First-principles data

1. KSi2P3 in C2/c, Ba_K center, at (0.17, 0.44, 0.43), Wyckoff 8f: hybrid DFT (HSE06) (remark: further charges may be stable) donor level (+1/0) above Ev 1.64 eV, donor level (+1/0) below Ec 0.04 eV